{"compound": "O/Ir(111) at θ = 1/4 ML, fcc hollow sites, (2×2)", "system": "band of the symmetric Ir-O stretch of OH bonded to two Ir (one mode per cell) at the reacting site after the step Ru(EtCp)2 → C14H17Ru* + H* (Ru(EtCp)2 dissociates at a C-H bond of an ethyl's CH3), 1.0 nm² supercell", "method": "r2SCAN+rVV10", "remark": "the product may have lower forms", "avg. bond length (stretching bonds) [Å]": 2.155, "Cartesian harmonic force constant k coupling the two atoms along their bond [eV/Å²]": 4.4}
{"compound": "a shorted capacitor of polar (Pca21) Hf0.5Zr0.5O2 (111) between Pt(111) electrodes", "system": "6 cation planes thick, ordered alloy, fcc Pt strained to fit the film, abrupt single-domain model, polarization counted from cubic fluorite, with 1/2 O removed and 1/2 N added for each outermost cation at its top interface, polarized toward the top interface, at the interface that the polarization points toward", "method": "r2SCAN+rVV10", "remark": "not checked against measurements; an electrode reconstructed", "maximum vertical offset Δz of the film's O from its outermost cations (positive toward the electrode) [Å]": 0.73}
{"compound": "OH-terminated amorphous InGaZnO4 (6.9 OH nm⁻²)", "system": "band of the symmetric Si-H stretch of SiH2 bonded to two O (one mode per cell) at the reacting site after the step O-SiH2(NEt2)* + H2O → O-SiH2(OH)* + HNEt2 (earlier: SiH2(NEt2)2 binds at O-H and loses NEt2 as HNEt2), 1.2 nm² supercell", "method": "r2SCAN+rVV10", "remark": "not checked against measurements; one small patch, and a learned potential made the glass; the product may have lower forms", "IR intensity per cell with the field normal to the surface [km/mol]": 2.4}
{"compound": "tetragonal strontium titanium trioxide", "system": "Zn(Ti), charge -1, spin 1/2, about C1 symmetry, nucleus: Sr with 12 O at 2.51 to 2.97 Å, 2.51 Å from the atom with the most spin", "method": "r2SCAN on HSE06 geometries", "remark": "this charge is never the stable one; some of the distortion may be the host's own; the isotropic part lacks core polarization", "a_iso(⁸⁷Sr) [MHz]": 4.84, "b(⁸⁷Sr) (hyperfine convention A∥ = a + 2b) [MHz]": -0.29}
{"compound": "Al3Pt2", "space_group": "P-3m1, No. 164", "system": "free-standing 0.62 nm diameter [0001] nanowire, modeled as a periodic Al6Pt4 cell of 10 atoms", "method": "PBEsol + non-self-consistent spin-orbit coupling on rescaled r2SCAN geometries", "Fermi-level density of states D(EF) after broadening (EF lying in the energy gap) [states/(eV atom)]": 0.0330}
{"compound": "amorphous SiO2 with 4.1 OH per nm²", "system": "band of the O-H stretch of hydrogen-bonded OH bonded to Si (one mode per cell) at the reacting site after the step O-H* + O-HfI3* → (O)2HfI2* + HI (earlier: HfI4 binds at O-H and loses I as HI), 1.5 nm² cell", "method": "PBEsol", "remark": "one small patch, and a learned potential made the glass; the product may have lower forms", "avg. bond length (stretching bonds) [Å]": 0.989}
{"compound": "monoclinic hafnium(IV) oxide", "space_group": "P21/c, No. 14", "system": "V(Hf)-V(O) associate, 3-coordinate O site, mean O–Hf bond length 2.08 Å, spin-only moments 0 μB (charge 0) and 1 μB (charge -1), charge 0 in a higher-lying local minimum", "method": "r²SCAN", "remark": "one charge is never the lowest (negative U); one vibration describes it poorly; such values missed their lab check", "ħΩ (charge 0, 0/-1 configuration coordinate) [meV]": 38, "ħΩ (charge -1, 0/-1 configuration coordinate) [meV]": 31}
{"compound": "thermal ALD of MoSi2 on Si-terminated hexagonal MoSi2(10-11) from Mo(PF3)6, then SiH3CH3", "system": "doses: 10 Pa for 2 s then 100 Pa for 10 s, with 5 s purges", "method": "a mean-field microkinetic model on optB88-vdW//rev-vdW-DF2 (worse than guessing on published processes)", "remark": "this model missed its lab check; saturation is unsure, as dense layers rebuild the surface; no growth of MoSi2, with solid SiC favoured; that may be false, as this functional puts deposition too far uphill", "net per-cycle Mo growth at 200 °C [atoms/nm²]": 0.00, "net per-cycle Si growth at 200 °C [atoms/nm²]": 0.00}
{"compound": "amorphous In-Ga-Zn oxide (In:Ga:Zn = 3:2:1)", "system": "O atom (bonded to 3 In and 1 Zn; 2.89 Å from the defect) at interstitial H (charge -1; as H on metal; nearest metals In at 1.8 Å, Ga at 2.4 Å, Ga at 2.9 Å, In at 2.9 Å and Zn at 3.0 Å)", "method": "HSE06 on r2SCAN geometries", "remark": "such values missed their lab check; a learned potential made the glass; usually not the lowest form at this charge", "oxygen-17 quadrupolar coupling C_Q [MHz]": 4.53}
{"compound": "H at an interstitial site in amorphous In-W-Zn oxide (In:W:Zn = 3:1:2 at. ratio)", "system": "realization no. 5 of the 155-atom cell", "method": "HSE06", "remark": "a learned potential made the glass; the activation energy is too high, to judge by measurements on In-Ga-Zn oxides", "effective long-range hopping barrier with the deepest site as energy zero, charge +1 [eV]": 1.27}
{"compound": "reaction Rh(C2H4)2(Cp)* + O* → Rh(C2H4)2* + cyclo[CH(O)CHCHCHCH]* on Rh(100)", "method": "harmonic transition-state theory on RPBE//rev-vdW-DF2", "remark": "the saddle is only one stage's, and another may be higher; DFT didn't follow the whole path", "log10 of the reverse reaction rate per site in s⁻¹ at unit coverages and 300 °C": -6.0}
{"compound": "bare Mo(110) slab", "system": "surface Mo atom (bonded to H and 10 Mo; level with the adsorbate-free surface's top heavy atom; one of 2 alike) beside reacted NiCp2 (split into C10H9Ni (on Mo) and H (on Mo)), at a coverage of 0.89/nm²", "method": "RPBE ΔSCF on r2SCAN+rVV10 geometries", "remark": "its lab check passed, but had no case like this; other products may be lower", "binding energy of the Mo 3d5/2 photoemission line (zero at the Fermi level, calibrated using one measured line) [eV]": 227.69, "molybdenum 3d5/2 core-electron binding energy shift (ΔCEBE) from the same level in the substrate [eV]": -0.21}
{"compound": "amorphous-phase Ga2O3", "system": "O atom (neighbours Ga at 1.82 Å (which has 4 O), Ga at 1.91 Å (4 O), Ga at 2.00 Å (5 O)), pristine structure from quench run 5, 1 eV line broadening, absolute energy scale set by the measured peak of ZnO", "method": "r2SCAN with a full core hole", "remark": "such values missed their lab check; a learned potential made the glass", "rising-edge energy at 0.25 Mb in the O K-edge absorption spectrum [eV]": 532.37, "center of gravity of the O K-edge absorption from 528 to 548 eV [eV]": 538.92, "O K-edge XANES peak energy (peak 1 of 3) [eV]": 534.0, "energy of the 2nd of 3 maxima in the oxygen K-edge X-ray absorption spectrum [eV]": 537.9, "E_peak (O K-edge absorption, peak 3 of 3) [eV]": 542.4}
{"compound": "bare W(110) slab", "system": "O atom (in CO; bonded to C, and to 2 W of the surface) of reacted COS (split into CO (on W) and S (on W)), at a coverage of 0.88/nm²", "method": "RPBE ΔSCF on r2SCAN+rVV10 geometries", "remark": "its lab check passed, but had no case like this; other products may be lower", "binding energy of the O 1s photoemission line (zero at the Fermi level, calibrated using one measured line) [eV]": 531.73}
{"compound": "SiHCl3(ads) → SiHCl2(ads) + Cl(ads) on Mo3Si(110) (Si termination, Si precoverage 8.9 nm⁻²)", "system": "1.35 nm² surface supercell", "method": "rev-vdW-DF2", "r(Si···Cl) of the scissile bond in the transition structure [Å]": 2.25, "absolute value of the transition-state imaginary frequency, frozen slab [cm⁻¹]": 26, "net adsorbate charge at the transition state from Bader analysis [e]": -0.36, "zero-point vibrational energy correction to the forward reaction barrier [eV]": -0.04}
{"compound": "Ga-site vacancy close to the Al2O3/In0.5Ga0.5As(001) interface (As-terminated substrate)", "system": "IF 1, upper As-terminated (001) In0.5Ga0.5As face against Al2O3, depth 2.4 Å in In0.5Ga0.5As, NN: 4 As", "method": "TASK", "remark": "one site in one model; the defect moves or rebonds away from this site; includes a wider rearrangement of the stack; not converged with the cell's size; a lower state of another sort isn't counted; the same calculation in HSE06 missed its lab check", "effective electron correlation energy, U_eff, of the defect in charge state 0 [eV]": -1.56}
{"compound": "diamond cubic Si", "space_group": "Fd-3m", "system": "Au on Si's site next to Sb on Si's site, charge -1, spin 1/2, about Cs symmetry, nucleus: Si with 4 Si at 2.36 to 2.37 Å, 5.89 Å from the atom with the most spin, mean of 2 alike", "method": "PBEsol on HSE06 geometries", "remark": "the isotropic part lacks core polarization", "²⁹Si a_iso [MHz]": -34.2, "anisotropic HF interaction constant b for ²⁹Si (defined by A∥ = a + 2b) [MHz]": -3.66}
{"compound": "amorphous gallium zinc oxide with an atomic Ga:Zn ratio of 1:1", "system": "O atom (bonded to 1 Ga and 3 Zn; to 4 Zn without the defect; 3.03 Å from the defect) at an O vacancy (charge +2; the missing O was bonded to 2 Ga and 1 Zn; nearest metals Zn at 2.5 Å, Ga at 2.9 Å, Ga at 2.9 Å, Zn at 2.9 Å and Ga at 3.1 Å)", "method": "r²SCAN", "remark": "not checked against measurements; a learned potential made the glass; includes a lasting rearrangement of the glass; without the cell's charged background, about 0.2 eV higher per unit of positive charge; with the core hole its sign may differ", "O 1s XPS binding energy shift (initial-state approximation) referenced to the mean of all O sites in the defect-free film [eV]": 0.22, "initial-state oxygen 1s core-electron binding energy minus that of the same atom without the defect [eV]": 0.80}
{"compound": "amorphous In-Zn oxide (In:Zn = 2:1)", "system": "Zn atom (bonded to 4 O; 3.99 Å from the defect) at an O vacancy (charge 0; the missing O was bonded to 2 In and 1 Zn; nearest metals In at 1.5 Å, In at 1.9 Å, Zn at 2.1 Å, Zn at 3.6 Å and In at 3.6 Å)", "method": "HSE06 on r2SCAN geometries", "remark": "such values missed their lab check; a learned potential made the glass; includes a lasting rearrangement of the glass", "⁶⁷Zn quadrupole coupling constant (C_Q) [MHz]": 33.0}
{"compound": "ZrSi2 (zirconium disilicide)", "space_group": "Cmcm, No. 63", "system": "S(i), most stable site, S takes a site of Si and pushes that atom out, S next to 3 Si and 4 Zr, host Si displaced off the lattice sites", "method": "r²SCAN", "ħω_min of the three S normal modes (frozen host) [meV]": 24, "S vibrational energy ħω (middle of three modes, frozen host lattice) [meV]": 25, "highest of the three localised-mode energies of sulfur (frozen host) [meV]": 31}
{"compound": "adsorbed W monomer on N-modified Ru(0001) (¼ ML N)", "method": "r2SCAN+rVV10", "remark": "not checked against measurements; the slab's magnetism may be an artefact; the added element's arrangement is assumed", "surface migration energy by the hopping mechanism, easiest direction [eV]": 0.810}
{"compound": "V_O near the interface of m-ZrO2 (001) over amorphous SiO2", "system": "1.9 Å from interface 2 in a-SiO2, coordinated by 2 Si", "method": "TASK", "remark": "one site in one model; not converged with the cell's size; the same calculation in HSE06 missed its lab check", "effective electron correlation energy, U_eff, of the defect in charge state +1 [eV]": -2.48}
{"compound": "Cu (copper)", "space_group": "Fm-3m, No. 225", "system": "Mn-O pair (Mn on Cu's site and interstitial O), cell with 108 lattice sites, defect–defect distance 1.90 Å, 4 bridging host atoms, O 5-fold coordinated to Cu", "method": "r²SCAN", "remark": "not checked against measurements", "Eb (positive if bound) [eV]": 0.478}
{"compound": "wurtzite aluminium nitride", "system": "Ti(Al), charge state -1, 2 unpaired electrons, free-carrier scattering neglected, defect concentration 1 × 10²⁰ cm⁻³, T = 300 K, RTA", "method": "r2SCAN + T-matrix and Boltzmann transport", "remark": "this method missed its lab check on dopants that give free carriers; the defect's scattering is probably a little low; leaves out scattering by the defect's spin or reorientation", "cut-off frequency below which phonon modes account for 50% of the lattice heat conduction [THz]": 3.3, "phonon mean free path ℓ at which the normalised accumulated κ is 50% [nm]": 430}
{"compound": "HfZrO4", "space_group": "Pc", "system": "Sr on Hf's site next to a vacancy of O, polar orthorhombic phase, Hf and Zr in alternate (001) planes, charge -1, spin 1/2, on the O site with 2 Hf and 1 Zr at a mean 2.11 Å, about C1 symmetry, nucleus: Hf with 6 O at 2.03 to 2.22 Å, 3.59 Å from the atom with the most spin", "method": "r2SCAN on HSE06 geometries", "N↑ − N↓ in the atom's Voronoi cell [electrons]": 0.158}
{"compound": "zinc-blende indium monoarsenide", "system": "Si(i), defect charge of +2", "method": "r2SCAN + T-matrix", "remark": "not checked against measurements; the defect's scattering is probably a little low; a charged defect's resonance can depend on the cell's size; the host's gap nearly or wholly closes in this functional", "f_res,min from the phonon scattering phase shifts, sharp or broad resonance [THz]": 2.3}
{"compound": "Y-doped, O-deficient tetragonal HfO2 (P42/nmc) with Y on 6.25% of cation sites and compensating vacancies on 1.56% of O sites", "system": "epitaxially strained to the (111) plane of the polar phase at 0% biaxial strain, in its own lowest-energy orientation, single Hf30Y2O63 SQS", "method": "r²SCAN", "remark": "the same calculation in r2SCAN+rVV10 missed its lab check", "total energy relative to the ferroelectric orthorhombic (Pca2_1) film [meV per formula unit]": 41.5}
{"compound": "the gas-phase dissociative electron attachment e⁻ + CoCl2(thf) → CoCl2⁻ + THF", "system": "thf: tetrahydrofuran", "method": "r2SCAN-D4//ωB97X-D3(BJ)", "remark": "not checked against measurements", "thermochemical reaction threshold ΔE(0 K) [eV]": -1.54}
{"compound": "Si vacancy (V_Si) near the interface of SiO2 with the polar basal faces of 4H-SiC", "system": "0.7 Å deep in 4H-SiC, interface 1, Si-face (0001) 4H-SiC/SiO2", "method": "HISS", "remark": "one site in one model; a metastable level in HSE06; the defect moves or rebonds away from this site; includes a wider rearrangement of the stack; its rebonding leaves an atom further out short of a bond; a broken-symmetry spin state; the same calculation in HSE06 missed its lab check", "Et − Ev (0/-1), 4H-SiC [eV]": 2.48}
{"compound": "Sb monomer on bare MgO(100)", "method": "PBEsol", "remark": "the same calculation in r2SCAN+rVV10 missed its lab check on barriers; assumes that the spin changes freely along the path", "surface migration energy by the hopping mechanism, easiest direction [eV]": 0.529}
{"compound": "amorphous In-Ga-Zn oxide (In:Ga:Zn = 1:4:1)", "system": "Ga atom (bonded to 5 O; 2.45 Å from the defect) at interstitial H (charge -1; as a hydroxyl; nearest metals Ga at 2.4 Å, Ga at 2.5 Å, In at 2.5 Å, Ga at 3.3 Å and Ga at 3.5 Å)", "method": "LAK on r2SCAN geometries", "remark": "such values missed their lab check; a learned potential made the glass; the structure isn't a minimum in HSE06; metals trap two of the electrons, and in HSE06 such forms are almost never as stable as charge +1; includes a lasting rearrangement of the glass", "C_Q(⁷¹Ga) [MHz]": 16.7}
{"compound": "monoclinic (P21/c) HfO2 with Ca on 3.12% of the cation sites, compensating vacancies on 1.56% of the O sites and uncompensated vacancies on 3.12% of the O sites", "system": "stress-free, one quasi-random Hf31CaO61 cell", "method": "r²SCAN", "remark": "not checked against measurements; a structure wasn't relaxed in its final electronic state", "shortest edge length of the pseudo-cubic unit cell [Å]": 5.115, "intermediate axis length of the pseudocubic unit cell [Å]": 5.178, "longest edge of the pseudocubic cell [Å]": 5.295}